Simulation summary

Calculations on ZrFe2Si2 (I4/mmm) with r2SCAN meta-GGA (remark: metallic, and in good metals electrons carry most of the heat) yield a B/G of 1.95, a vl of 6.70 km s⁻¹, a shear-wave speed cs of 3.69 km s⁻¹, a mean acoustic wave velocity of 4.12 km s⁻¹, a Debye temperature of 505 K and a κ_min of 1.3 W m-1 K-1. With r2SCAN meta-GGA, we obtain for LaNi2Al (Pmmn) (remark: metallic, and in good metals electrons carry most of the heat) a B/G of 3.78, a vl of 4.21 km s⁻¹, a shear-wave speed cs of 1.86 km s⁻¹, a mean acoustic wave velocity of 2.10 km s⁻¹, a Debye temperature of 236 K and a κ_min of 0.63 W m-1 K-1. With r2SCAN+rVV10, we obtain for TlSbSe2 (P21/m) a B/G of 2.16, a vl of 2.69 km s⁻¹, a shear-wave speed cs of 1.44 km s⁻¹, a mean acoustic wave velocity of 1.61 km s⁻¹, a Debye temperature of 158 K and a κ_min of 0.34 W m-1 K-1. Calculations on Mg3Ag2Zn7 (R-3m) with r2SCAN meta-GGA (remark: metallic, and in good metals electrons carry most of the heat) yield a B/G of 1.80, a vl of 4.76 km s⁻¹, a shear-wave speed cs of 2.69 km s⁻¹, a mean acoustic wave velocity of 2.99 km s⁻¹, a Debye temperature of 350 K and a κ_min of 0.87 W m-1 K-1. Calculations on ZrNbIr6 (P4/mmm) with r2SCAN meta-GGA (remark: metallic, and in good metals electrons carry most of the heat) yield a B/G of 1.62, a vl of 5.58 km s⁻¹, a shear-wave speed cs of 3.25 km s⁻¹, a mean acoustic wave velocity of 3.60 km s⁻¹, a Debye temperature of 433 K and a κ_min of 1.1 W m-1 K-1. Calculations on YCoS3 (Pnma) with r2SCAN meta-GGA yield a B/G of 1.86, a vl of 6.02 km s⁻¹, a shear-wave speed cs of 3.37 km s⁻¹, a mean acoustic wave velocity of 3.75 km s⁻¹, a Debye temperature of 434 K and a κ_min of 1.1 W m-1 K-1. With r2SCAN meta-GGA, we obtain for mercury thioindate thiospinel a B/G of 3.16, a vl of 4.26 km s⁻¹, a shear-wave speed cs of 2.01 km s⁻¹, a mean acoustic wave velocity of 2.26 km s⁻¹, a Debye temperature of 236 K and a κ_min of 0.56 W m-1 K-1. With r2SCAN meta-GGA, we obtain for ZnRu2O6 (P42/mnm) a B/G of 2.68, a vl of 7.08 km s⁻¹, a shear-wave speed cs of 3.53 km s⁻¹, a mean acoustic wave velocity of 3.96 km s⁻¹, a Debye temperature of 537 K and a κ_min of 1.6 W m-1 K-1. Calculations on SrZn2Sn2 (C2/m) with r2SCAN meta-GGA (remark: metallic, and in good metals electrons carry most of the heat) yield a B/G of 1.52, a vl of 3.99 km s⁻¹, a shear-wave speed cs of 2.36 km s⁻¹, a mean acoustic wave velocity of 2.62 km s⁻¹, a Debye temperature of 268 K and a κ_min of 0.57 W m-1 K-1. Calculations on CaCoTeO6 (C2) with r2SCAN+U yield a B/G of 1.95, a vl of 6.38 km s⁻¹, a shear-wave speed cs of 3.52 km s⁻¹, a mean acoustic wave velocity of 3.93 km s⁻¹, a Debye temperature of 507 K and a κ_min of 1.4 W m-1 K-1. Calculations on La2RuIr3Ga4 (P-4m2) with r2SCAN meta-GGA (remark: metallic, and in good metals electrons carry most of the heat) yield a B/G of 4.15, a vl of 4.10 km s⁻¹, a shear-wave speed cs of 1.75 km s⁻¹, a mean acoustic wave velocity of 1.98 km s⁻¹, a Debye temperature of 221 K and a κ_min of 0.59 W m-1 K-1. Calculations on Ba(AsF6)F (P-1) with r2SCAN meta-GGA yield a B/G of 1.94, a vl of 3.39 km s⁻¹, a shear-wave speed cs of 1.87 km s⁻¹, a mean acoustic wave velocity of 2.08 km s⁻¹, a Debye temperature of 257 K and a κ_min of 0.68 W m-1 K-1. With r2SCAN+rVV10, we obtain for Ag2SnTe3 (Cc) a B/G of 3.27, a vl of 3.04 km s⁻¹, a shear-wave speed cs of 1.42 km s⁻¹, a mean acoustic wave velocity of 1.59 km s⁻¹, a Debye temperature of 148 K and a κ_min of 0.32 W m-1 K-1. Calculations on Ta3GeC2 (P63/mmc) with r2SCAN meta-GGA (remark: metallic, and in good metals electrons carry most of the heat) yield a B/G of 2.21, a vl of 5.46 km s⁻¹, a shear-wave speed cs of 2.90 km s⁻¹, a mean acoustic wave velocity of 3.24 km s⁻¹, a Debye temperature of 409 K and a κ_min of 1.1 W m-1 K-1. With r2SCAN+rVV10, we obtain for C12H10CdN2O8 (P2/c) a B/G of 2.42, a vl of 4.19 km s⁻¹, a shear-wave speed cs of 2.16 km s⁻¹, a mean acoustic wave velocity of 2.42 km s⁻¹, a Debye temperature of 339 K and a κ_min of 1.0 W m-1 K-1. Calculations on Ti2Pd3Au (P4mm) with r2SCAN meta-GGA (remark: metallic, and in good metals electrons carry most of the heat) yield a B/G of 3.16, a vl of 4.84 km s⁻¹, a shear-wave speed cs of 2.28 km s⁻¹, a mean acoustic wave velocity of 2.57 km s⁻¹, a Debye temperature of 306 K and a κ_min of 0.84 W m-1 K-1.